Simulation summary

According to PBE, orthorhombic Ag5InSn2 in Pmm2, no. 25 (at a pressure of 2 GPa) has an electronic DOS in a window of about ±0.2 eV centered on the Fermi energy of 0.282 states/eV per atom.

According to r2SCAN+rVV10, GePdNi2Si4 in Pm has an electronic DOS in a window of about ±0.2 eV centered on the Fermi energy of 0.342 states/eV per atom.

At the PBEsol level, KLaNbTiO6 in F-43m shows an electronic DOS in a window of about ±0.2 eV centered on the Fermi energy of 0.209 states/eV per atom.

At the SCAN level, rhombohedral Re2Pt2SnSb in R3m, no. 160 (with the lattice vectors of Mn2Pt2SnSb) shows an electronic DOS in a window of about ±0.2 eV centered on the Fermi energy of 0.778 states/eV per atom, a spin polarization ratio near the Fermi energy of -1.84 % and a largest local magnetic moment (spin contribution) of 1.382 Bohr magnetons.

At the r²SCAN level, Pt2MnGa in Fm-3m shows an electronic DOS in a window of about ±0.2 eV centered on the Fermi energy of 0.447 states/eV per atom, a mean Fermi velocity ⟨v_F⟩ of 7.562 10⁵ m/s, a spin polarization ratio near the Fermi energy of -17.59 % and a largest local magnetic moment (spin contribution) of 4.028 Bohr magnetons.

According to LAK, orthorhombic InBAsSb in Pmm2, no. 25 has an electronic DOS in a window of about ±0.2 eV centered on the Fermi energy of 0.387 states/eV per atom and a mean Fermi velocity ⟨v_F⟩ of 6.987 10⁵ m/s.

According to PBEsol, HfZrNbN3 in I4mm has an electronic DOS in a window of about ±0.2 eV centered on the Fermi energy of 0.358 states/eV per atom.

At the PW91 level, cubic Ba2MgIrO6 in Fm-3m, no. 225 (remark: doubtful) shows an electronic DOS in a window of about ±0.2 eV centered on the Fermi energy of 0.314 states/eV per atom and a spin polarization ratio near the Fermi energy of 23.40 %.